orthorhombic Pd₃Pt₃Cu₂ in No. 47 was studied in DFT (r2SCAN), where its second-order elastic constant C11 equals 268 GPa, its second-order elastic constant C12 equals 173 GPa, its second-order elastic constant C13 equals 198 GPa, its second-order elastic constant C22 equals 261 GPa, its second-order elastic constant C23 equals 184 GPa and its second-order elastic constant C33 equals 268 GPa.
triclinic C₁₄H₄S₁₂ in No. 2 was studied in r2SCAN+rVV10, where its second-order elastic constant C45 equals 0.0 GPa, its second-order elastic constant C46 equals -5.1 GPa and its second-order elastic constant C56 equals 0.3 GPa.